First-principles data

B3LYP-D4/C-PCM with 12 explicit outer waters run on [Fe(C3H4N2)2(OH)(H2O)3]²⁺(aq), octahedral, sextet, ligand bound by 2 ring N, protonated at ring N ×2; ligand, in any protonation state: pyrazole finished: mean bond length from Fe to the ligand's ring N = 2.111 Å, mean bond length from Fe to hydroxide = 1.857 Å, mean bond length from Fe to water = 2.123 Å, number of hydrogen bonds donated to the outer waters = 9, number of hydrogen bonds accepted from the outer waters = 2